Formula & Symmetry & System & Theory & Remark & Result \\
\hline
BaNiSn3 & I4mm & - & r²SCAN & - & room-temperature resistivity 21.0 μΩ·cm \\
MnSc2S4 & Fd-3m & - & r²SCAN and PBEsol+U & - & centre of the most intense infrared absorption band 232 cm⁻¹; integrated molar absorption coefficient of the strongest IR band 3050 km/mol; sum of IR intensities 4399 km/mol; highest longitudinal-optic (LO) polar mode frequency 389 cm⁻¹ \\
palladium selenate (PdSeO$_4$) & C2/c, No. 15 & - & r²SCAN+SOC & The undoped crystal's own electrons and holes change the coefficient by 10 μV/K or more up to 10¹⁸ per cm³ at 900 K, and the second set's often at heavier doping and lower temperature too. Those values hang on the gap, and on giving electrons and holes the same relaxation time. r2SCAN usually makes a gap too narrow. HSE06 gives these bands a gap of 3.26 eV; The holes are so heavy that they may hop rather than move in bands, which the calculation assumes & thermoelectric power of the undoped crystal along its lowest-resistivity direction at 900 K -54 uV/K; thermopower S at 900 K (undoped, direction of second-highest electrical conductivity) -588 uV/K; intrinsic S at T = 900 K along the principal axis with the smallest σ -214 uV/K \\
hcp cobalt & - & - & GGA-PBEsol & - & 300 K current-weighted mean free path of conduction electrons 57 nm; transport spin polarization P (majority minus minority) 85 % \\
CoMn$_2$O$_6$ (cobalt manganese oxide) & C2/m, No. 12 & T/K = 300 & r²SCAN+U+rVV10 & - & cubic anharmonic force as a percentage of the harmonic force at classical thermal displacements 12; percentage share of four-phonon interactions in the scattering of heat-conducting phonons 4; coherence contribution to lattice thermal conductivity in percent 0.00 \\
Ce(SO$_4$)$_2$·4H$_2$O & Fddd, No. 70 & - & r²SCAN+rVV10 and r²SCAN & - & average longitudinal optical (LO) phonon energy 60 meV \\
SrTeO3·H2O & P21/c & holes & HSE06+SOC & The holes are so heavy that they may hop rather than move in bands, which the calculation assumes & Seebeck coefficient at 300 K and a carrier concentration of 1e+18 cm⁻³ 677 uV/K; Seebeck coefficient at 300 K and a carrier concentration of 1e+19 cm⁻³ 479 uV/K; Seebeck coefficient at 300 K and a carrier concentration of 1e+20 cm⁻³ 285 uV/K; Seebeck coefficient at 300 K and a carrier concentration of 1e+21 cm⁻³ 108 uV/K \\
ordered Mg$_{0.5}$Zn$_{0.5}$Te & I$\bar{4}$2d, No. 122 & electron transport & r²SCAN+SOC & - & Seebeck coefficient at 600 K and a carrier concentration of 1e+18 cm⁻³ -360 uV/K; Seebeck coefficient at 600 K and a carrier concentration of 1e+19 cm⁻³ -179 uV/K; Seebeck coefficient at 600 K and a carrier concentration of 1e+20 cm⁻³ -116 uV/K \\
AgSnO₅As & No. 15 & Ag 3d5/2 & HSE06 & - & binding energy E$_B$ (E$_{VBM}$ = 0) 363.82 eV \\
Li2FeBr4 & Cmmm & - & r²SCAN+U and HSE06 & - & highest longitudinal-optic (LO) polar mode frequency 318 cm⁻¹ \\
KLi$_2$BO$_3$ & Pnma, No. 62 & p-type carriers & HSE06+SOC & The holes are so heavy that they may hop rather than move in bands, which the calculation assumes & Seebeck coefficient at 600 K and a carrier concentration of 1e+18 cm⁻³ 818 uV/K; Seebeck coefficient at 600 K and a carrier concentration of 1e+19 cm⁻³ 619 uV/K; Seebeck coefficient at 600 K and a carrier concentration of 1e+20 cm⁻³ 421 uV/K; Seebeck coefficient at 600 K and a carrier concentration of 1e+21 cm⁻³ 219 uV/K \\
K$_2$HgO$_2$ (potassium mercury oxide) & I4/mmm, No. 139 & - & r²SCAN & - & rms displacement of K along c at 298 K 0.128 Å; rms vibrational amplitude of potassium in a direction perpendicular to c at 298 K 0.130 Å; rms displacement of Hg along c at 298 K 0.113 Å; rms vibrational amplitude of mercury in a direction perpendicular to c at 298 K 0.126 Å; rms displacement of O along c at 298 K 0.117 Å; rms vibrational amplitude of oxygen in a direction perpendicular to c at 298 K 0.141 Å \\
LiMn4O8 & P212121 & - & r²SCAN+U & - & Li root mean square displacement (1D RMSD) at 298 K 0.101 Å; Mn root mean square displacement (1D RMSD) at 298 K 0.061 Å; O root mean square displacement (1D RMSD) at 298 K 0.071 Å \\
orthorhombic lithium thioindate & - & electron transport & HSE06+SOC & - & Seebeck coefficient at 600 K and a carrier concentration of 1e+18 cm⁻³ -443 uV/K; Seebeck coefficient at 600 K and a carrier concentration of 1e+19 cm⁻³ -250 uV/K; Seebeck coefficient at 600 K and a carrier concentration of 1e+20 cm⁻³ -93 uV/K \\
Na$_2$MoO$_3$(SeO$_3$) & P2$_1$3, No. 198 & - & r²SCAN & - & Na root mean square displacement (1D RMSD) at 298 K 0.133 Å; Mo root mean square displacement (1D RMSD) at 298 K 0.091 Å; Se root mean square displacement (1D RMSD) at 298 K 0.090 Å; O root mean square displacement (1D RMSD) at 298 K 0.119 Å \\
La$_2$MnN$_3$ (lanthanum manganese nitride) & Immm, No. 71 & - & r²SCAN & - & vibrational free energy at 50 K 51 meV/atom; vibrational free energy at 100 K 49 meV/atom; vibrational free energy at 200 K 37 meV/atom; vibrational free energy at 298 K 16 meV/atom; vibrational free energy at 600 K -86 meV/atom; vibrational free energy at 1000 K -279 meV/atom \\